[r²SCAN] orthorhombic Nb12WSn3 [Pmmm, #47]: DOS(EF) = 0.84 per eV per atom
[r²SCAN] tetragonal Mg4Pd4Pt5 [I4/m, #87]: DOS(EF) = 0.49 per eV per atom
[r²SCAN] Th6RuSn2 [P-62m]: DOS(EF) = 0.89 per eV per atom
[r²SCAN] tetragonal FeNi9Ge2 [P4/mmm, #123]: DOS(EF) = 0.44 per eV per atom